Calculated properties

compound; case; functional; remark; result
reaction Ir(C2H4)2(Cp)* → Ir(C2H4)2* + (Cp)* on Ir(111) precovered with 5.0 O per nm²; 1.61 nm² surface supercell; harmonic transition-state theory on RPBE//rev-vdW-DF2; "the saddle is mainly another motion than the bond's breaking; may be too fast, as any rise to the separated fragments isn't counted; the reactant is unbound in this method, so this means little"; "log10 of the forward rate constant in s⁻¹ at 200 °C -5.9; log10 of the forward rate constant in s⁻¹ at 300 °C -2.8; log10 of the forward rate constant in s⁻¹ at 400 °C -0.7"
reaction Ru(C2H5)Cp(CO)2* → Ru(C2H5)(CO)2* + (Cp)* on Ru(0001) precovered with 1.3 (Cp) per nm²; 1.59 nm² surface supercell; harmonic transition-state theory on rev-vdW-DF2; "this method missed its lab check on clean surfaces' barriers; no saddle, and the path may rise further; may be too fast, as any rise to the separated fragments isn't counted"; "log10 of the forward rate constant in s⁻¹ at 200 °C 12.1; log10 of the forward rate constant in s⁻¹ at 300 °C 12.2; log10 of the forward rate constant in s⁻¹ at 400 °C 12.3; log10 of the reactive sticking coefficient at 300 °C, neglecting site blocking by the layer 0.0"
reaction Co(CH3CH(CH3)NC(CH2)NCH(CH3)CH3)(iPr-amd)* → Co(iPr-amd)* + CH3CH(CH3)NC(CH2)NCH(CH3)CH3* on Co/Si-terminated CoSi2(110); iPr-amd: N,N'-diisopropylacetamidinate; harmonic transition-state theory on RPBE//rev-vdW-DF2; no saddle was found on the path; "log10 of the forward rate constant in s⁻¹ at 200 °C 7.8; log10 of the forward rate constant in s⁻¹ at 300 °C 8.7; log10 of the forward rate constant in s⁻¹ at 400 °C 9.4; common logarithm of the rate constant of the back reaction in s⁻¹ per site, at 300 °C and unit coverages -11.9"
MoF₆* → MoF₅* + F* on the Mo/Si-terminated (110) surface of tetragonal MoSi₂; -; harmonic transition-state theory on RPBE//rev-vdW-DF2; DFT didn't follow the whole path; "log10 of the forward rate constant in s⁻¹ at 200 °C 8.2; log10 of the forward rate constant in s⁻¹ at 300 °C 9.0; log10 of the forward rate constant in s⁻¹ at 400 °C 9.6; common logarithm of the rate constant of the back reaction in s⁻¹ per site, at 300 °C and unit coverages -1.7; common logarithm of the reaction probability per molecule striking the surface from the gas at 300 °C 0.0"
ScI₂_ads + H_ads → ScI_ads + HI_ads on the ScSi(010) surface (axes c < a < b) terminated by both Sc and Si; -; harmonic transition-state theory on rev-vdW-DF2; "this method missed its lab check on barriers; close to its periodic image, so may depend on the cell's size; a lower minimum lies just before the saddle; no saddle, and the path may rise further"; "log10 of the forward rate constant in s⁻¹ at 200 °C, per site at unit coverages -18.6; log10 of the forward rate constant in s⁻¹ at 300 °C, per site at unit coverages -12.8; log10 of the forward rate constant in s⁻¹ at 400 °C, per site at unit coverages -8.8"
the reaction PF3* → PF2* + F* on Ni/Si-terminated NiSi(010) (axes b < a < c); -; harmonic transition-state theory on r2SCAN+rVV10//rev-vdW-DF2; the same calculation in rev-vdW-DF2 missed its lab check on barriers; "log10 of the forward rate constant in s⁻¹ at 200 °C 7.3; log10 of the forward rate constant in s⁻¹ at 300 °C 8.3; log10 of the forward rate constant in s⁻¹ at 400 °C 8.9; common logarithm of the rate constant of the back reaction in s⁻¹ per site, at 300 °C and unit coverages -2.3; common logarithm of the reaction probability per molecule striking the surface from the gas at 300 °C 0.0"
reaction TiCpCl3* + SiH3* → TiCpCl2* + SiH3Cl* on Si-terminated C49-TiSi2(021) (axes a < c < b); -; harmonic transition-state theory on r2SCAN+rVV10//rev-vdW-DF2; "the same calculation in rev-vdW-DF2 missed its lab check on barriers; an adsorbed state has a lower form, perhaps behind a barrier; a lower minimum lies just before the saddle; only an estimate, as no saddle converged"; "log10 of the forward rate constant in s⁻¹ at 200 °C, per site at unit coverages -2.6; log10 of the forward rate constant in s⁻¹ at 300 °C, per site at unit coverages 0.1; log10 of the forward rate constant in s⁻¹ at 400 °C, per site at unit coverages 2.0"
the reaction CH3CH2I* → CH3CHI* + H* on Mo(110) precovered with 1.7 C6H6 per nm²; 1.75 nm² cell; harmonic transition-state theory on r2SCAN+rVV10//rev-vdW-DF2; "the same calculation in rev-vdW-DF2 missed its lab check on clean surfaces' barriers; only an estimate, as no saddle converged; may be too fast, as any rise to the separated fragments isn't counted; a reactant or product has no intact minimum; further bonds break past the saddle"; "log10 of the forward rate constant in s⁻¹ at 200 °C 10.9; log10 of the forward rate constant in s⁻¹ at 300 °C 11.0; log10 of the forward rate constant in s⁻¹ at 400 °C 11.1"
AlCl₃* → AlCl₂* + Cl* on Ni(111); -; harmonic transition-state theory on optB88-vdW//rev-vdW-DF2; "the same calculation in rev-vdW-DF2 missed its lab check on barriers; it probably has a faster way to split; DFT didn't follow the whole path"; "log10 of the forward rate constant in s⁻¹ at 200 °C 12.0; log10 of the forward rate constant in s⁻¹ at 300 °C 12.0; log10 of the forward rate constant in s⁻¹ at 400 °C 12.1; common logarithm of the rate constant of the back reaction in s⁻¹ per site, at 300 °C and unit coverages 10.4; common logarithm of the reaction probability per molecule striking the surface from the gas at 300 °C 0.0"
surface dissociation step CH₃CCH₂* + * → CH₂CCH₂* + H* on Hf/N-terminated HfN(100); -; harmonic transition-state theory on RPBE//rev-vdW-DF2; -; "log10 of the forward rate constant in s⁻¹ at 200 °C 2.8; log10 of the forward rate constant in s⁻¹ at 300 °C 4.4; log10 of the forward rate constant in s⁻¹ at 400 °C 5.5; common logarithm of the rate constant of the back reaction in s⁻¹ per site, at 300 °C and unit coverages 2.8"
the reaction CHC* → CH* + C* on Al-terminated Ni2Al3(10-11); -; harmonic transition-state theory on rev-vdW-DF2; this method missed its lab check on barriers; "log10 of the forward rate constant in s⁻¹ at 200 °C -1.3; log10 of the forward rate constant in s⁻¹ at 300 °C 1.2; log10 of the forward rate constant in s⁻¹ at 400 °C 2.9; common logarithm of the rate constant of the back reaction in s⁻¹ per site, at 300 °C and unit coverages -12.2"
reaction of adsorbed C₆H₆ with adsorbed O to form adsorbed cyclic CCHCHCHCHCH and adsorbed OH on Rh(100); -; harmonic transition-state theory on RPBE//rev-vdW-DF2; -; "log10 of the forward rate constant in s⁻¹ at 200 °C, per site at unit coverages -0.6; log10 of the forward rate constant in s⁻¹ at 300 °C, per site at unit coverages 1.6; log10 of the forward rate constant in s⁻¹ at 400 °C, per site at unit coverages 3.1; common logarithm of the rate constant of the back reaction in s⁻¹ per site, at 300 °C and unit coverages 8.8"
reaction Ru(tmm)(CO)3* → Ru(CH2C(CH)CH2)(CO)3* + H* on Al-terminated RuAl(100) precovered with 5.0 C2H5 per nm²; 1.61 nm² cell, tmm: trimethylenemethane; harmonic transition-state theory on RPBE//rev-vdW-DF2; "may be too fast, as any rise to the separated fragments isn't counted; the reactant is unbound in this method, so this means little"; "log10 of the forward rate constant in s⁻¹ at 200 °C -35.4; log10 of the forward rate constant in s⁻¹ at 300 °C -27.2; log10 of the forward rate constant in s⁻¹ at 400 °C -21.4"
reaction SiH* → H* + Si* on Si-terminated Mo3Si(110) precovered with 5.9 O per nm²; 1.35 nm² surface supercell; harmonic transition-state theory on RPBE//rev-vdW-DF2; the layer rearranges into a higher form than its reference, and a lower one may exist; "log10 of the forward rate constant in s⁻¹ at 200 °C 6.9; log10 of the forward rate constant in s⁻¹ at 300 °C 7.9; log10 of the forward rate constant in s⁻¹ at 400 °C 8.7; common logarithm of the rate constant of the back reaction in s⁻¹ per site, at 300 °C and unit coverages 9.4"
elementary step Mo(HBr)NBr₂* → MoNBr₂* + HBr* on the Mo/N termination of β-Mo₂N(001); -; harmonic transition-state theory on rev-vdW-DF2; "this method missed its lab check on barriers; a bond is so stretched that an adsorbate may be little more than its pieces; the saddle has no imaginary mode on a rigid slab"; "log10 of the forward rate constant in s⁻¹ at 200 °C 12.2; log10 of the forward rate constant in s⁻¹ at 300 °C 12.2; log10 of the forward rate constant in s⁻¹ at 400 °C 12.2"
the reaction Pt(Cp)* + H* → Pt* + CpH* on Pt(111); -; harmonic transition-state theory on optB88-vdW//rev-vdW-DF2; "the same calculation in rev-vdW-DF2 missed its lab check on barriers; the saddle is only one stage's, and another may be higher; DFT didn't follow the whole path"; "log10 of the forward rate constant in s⁻¹ at 200 °C, per site at unit coverages 2.1; log10 of the forward rate constant in s⁻¹ at 300 °C, per site at unit coverages 4.0; log10 of the forward rate constant in s⁻¹ at 400 °C, per site at unit coverages 5.3; common logarithm of the rate constant of the back reaction in s⁻¹ per site, at 300 °C and unit coverages 8.5"
splitting of Ta(CH₃)₃Cl₂* into Ta(CH₃)₂Cl₂* and CH₃* on the silicon-terminated (101̄2) face of TaSi₂ already carrying 7.9 adsorbed chlorine atoms per square nanometer; 1.53 nm² surface supercell; harmonic transition-state theory on r2SCAN+rVV10//rev-vdW-DF2; "the same calculation in rev-vdW-DF2 missed its lab check on clean surfaces' barriers; the surface itself rearranges; the layer rearranges into a lower form than its reference; counts from the reactant's rearranged layer; the top may be too high, as its layer is in a higher form than the reactant's; may include a further rebuilding of the surface; DFT didn't follow the whole path; may be too fast, as any rise to the separated fragments isn't counted"; "log10 of the forward rate constant in s⁻¹ at 200 °C 0.1; log10 of the forward rate constant in s⁻¹ at 300 °C 2.0; log10 of the forward rate constant in s⁻¹ at 400 °C 3.3"
Co(tmeda)Cl₂* + Si* → Co(tmeda)Cl* + SiCl* on the Co(0001) surface; tmeda: tetramethylethylenediamine; harmonic transition-state theory on r2SCAN+rVV10//rev-vdW-DF2; "the same calculation in rev-vdW-DF2 missed its lab check on barriers; a bond is so stretched that an adsorbate may be little more than its pieces; close to its periodic image, so may depend on the cell's size; only an estimate, as no saddle converged; further bonds break past the saddle"; "log10 of the forward rate constant in s⁻¹ at 200 °C, per site at unit coverages 6.2; log10 of the forward rate constant in s⁻¹ at 300 °C, per site at unit coverages 7.4; log10 of the forward rate constant in s⁻¹ at 400 °C, per site at unit coverages 8.3"
the reaction Al(Me-amd)I* → AlI* + Me-amd* on Al-terminated NiAl(100); Me-amd: N,N'-dimethylacetamidinate; harmonic transition-state theory on optB88-vdW//rev-vdW-DF2; the same calculation in rev-vdW-DF2 missed its lab check on barriers; "log10 of the forward rate constant in s⁻¹ at 200 °C 6.2; log10 of the forward rate constant in s⁻¹ at 300 °C 7.6; log10 of the forward rate constant in s⁻¹ at 400 °C 8.5"
reaction CoCp(CO)2* → CoCp(CO)* + CO* on Co/Si-terminated CoSi(100) precovered with 6.4 Cl per nm²; 1.56 nm² surface supercell; harmonic transition-state theory on RPBE//rev-vdW-DF2; "the surface itself rearranges; the layer rearranges into a higher form than its reference, and a lower one may exist; the barrier may be too high, as the path starts above the reactants' lowest state; may be too fast, as any rise to the separated fragments isn't counted; the reactant is unbound in this method, so this means little"; "log10 of the forward rate constant in s⁻¹ at 200 °C 0.0; log10 of the forward rate constant in s⁻¹ at 300 °C 2.3; log10 of the forward rate constant in s⁻¹ at 400 °C 3.9"
reaction TaH2Cp2* → TaHCp2* + H* on N-terminated ε-TaN(10-11); -; harmonic transition-state theory on optB88-vdW//rev-vdW-DF2; "the same calculation in rev-vdW-DF2 missed its lab check on barriers; an adsorbate's ring lies on the surface, and has nearly left its metal"; "log10 of the forward rate constant in s⁻¹ at 200 °C 11.3; log10 of the forward rate constant in s⁻¹ at 300 °C 11.7; log10 of the forward rate constant in s⁻¹ at 400 °C 11.9; common logarithm of the rate constant of the back reaction in s⁻¹ per site, at 300 °C and unit coverages 5.6"
reaction Ru(cyclo[CCHCHCHCH])* → Ru* + cyclo[CCHCHCHCH]* on Ru/Si-terminated CsCl-type RuSi(110) precovered with 14.4 Si per nm²; 0.97 nm² surface supercell; harmonic transition-state theory on optB88-vdW//rev-vdW-DF2; "the same calculation in rev-vdW-DF2 missed its lab check on clean surfaces' barriers; the surface itself rearranges; the layer rearranges into a higher form than its reference, and a lower one may exist; an adsorbed state may be short-lived; only an estimate, as no saddle converged"; "log10 of the forward rate constant in s⁻¹ at 200 °C -6.5; log10 of the forward rate constant in s⁻¹ at 300 °C -3.0; log10 of the forward rate constant in s⁻¹ at 400 °C -0.5"
reaction SiH3Cl* → SiH3* + Cl* on Ni-terminated δ-Ni2Si(100) (axes b < a < c) precovered with 5.7 Cl per nm²; 1.05 nm² surface supercell; harmonic transition-state theory on rev-vdW-DF2; "this method missed its lab check on clean surfaces' barriers; the layer rearranges into a higher form than its reference, and a lower one may exist; the barrier may be too high, as the path starts above the reactants' lowest state"; "log10 of the forward rate constant in s⁻¹ at 200 °C 8.6; log10 of the forward rate constant in s⁻¹ at 300 °C 9.3; log10 of the forward rate constant in s⁻¹ at 400 °C 9.8"
surface reaction SiH₄* + F* → SiH₃* + HF* on the Si-terminated Mo₅Si₃(110) surface; -; harmonic transition-state theory on rev-vdW-DF2; "this method missed its lab check on barriers; only an estimate, as no saddle converged"; "log10 of the forward rate constant in s⁻¹ at 200 °C, per site at unit coverages -1.3; log10 of the forward rate constant in s⁻¹ at 300 °C, per site at unit coverages 1.3; log10 of the forward rate constant in s⁻¹ at 400 °C, per site at unit coverages 3.0; common logarithm of the rate constant of the back reaction in s⁻¹ per site, at 300 °C and unit coverages 6.7"